Computed values

MN15 gives CaCrF5 [C2/c] a max. atomic spin moment ms of 2.903 μ_B. rVV10 gives Re2SSe2Te [P-1] an average volume per atom of 22.3 A^3/atom. r2SCAN predicts that a V5Se4(1 1 0) slab [I4/m] (19.5 Å thick film) has an electronic density of states near the Fermi level (within about 0.2 eV) of 0.726 states/eV per atom. HSE06 gives an InBP2(11-20) slab [P3m1] (7.2 Å thick film) a computed energy band gap of 1.54 eV. r2SCAN gives La2PTe [R3m] a formation energy of -1.86 eV/atom. r2SCAN gives an AgCs2Cl(0 0 1) slab [Cmcm] (4.9 Å thick film) a mean nearest-neighbour distance of 3.257 Å, a film thickness t from the outermost nuclear positions of 2.917 Å and a shortest interatomic contact of 2.895 Å. LDA gives a SiSn(0 0 1) slab [I213] (14.3 Å thick hydrogen-passivated film) (remark: doubtful: it includes the strain energy of another functional's geometry) an E_surf with the bulk solid and H2 molecules as reference states of -0.035 J m⁻². LDA gives In4Se3S [P1] a hole effective mass (harmonic mean over directions) of 0.292 mₑ.